| Compound | Method | Remark | Forward barrier E_a,fwd, referenced to the adsorbed reactant [eV] |
|---|---|---|---|
| AlH(CH₃)₂Cl(a) → Al(CH₃)₂Cl(a) + H(a) on CoAl(110)-Al/Co | optB88-vdW//rev-vdW-DF2 | the same calculation in rev-vdW-DF2 missed its lab check; the barrier may be too low, as DFT didn't follow the whole path | 0.33 |
| CH₃N(CH₂)CHCHN(CH₂)CH₃(ads) → CH₃N(CH₂)CHCN(CH₂)CH₃(ads) + H(ads) on Ni-terminated δ-Ni₂Si(100) (axes b < a < c) | r²SCAN+rVV10//rev-vdW-DF2 | the same calculation in rev-vdW-DF2 missed its lab check | 1.38 |